DFT results

When Zn₂SnGeP₄ [I4̄] (at 600 K) is calculated with DFT-r2SCAN, the percentage ratio of third-order to harmonic forces under classical thermal sampling is 23, the percent of heat-carrying phonon scattering due to four-phonon processes is 19 and the wave-like tunneling share of κL in percent is 1.

We ran DFT-r2SCAN on Sr₄HfZr₃O₁₂ [P1̄] (at 600 K) and found that its percentage ratio of third-order to harmonic forces under classical thermal sampling is 20, its percent of heat-carrying phonon scattering due to four-phonon processes is 17 and its wave-like tunneling share of κL in percent is 36.

When NaBrO₃ [P2₁3] (at 300 K) is calculated with DFT-r2SCAN, the percentage ratio of third-order to harmonic forces under classical thermal sampling is 18, the percent of heat-carrying phonon scattering due to four-phonon processes is 13 and the wave-like tunneling share of κL in percent is 22.

We ran DFT-r2SCAN on CuMg2V2O8 [P21/c] (at 300 K) and found that its percentage ratio of third-order to harmonic forces under classical thermal sampling is 15, its percent of heat-carrying phonon scattering due to four-phonon processes is 7 and its wave-like tunneling share of κL in percent is 8.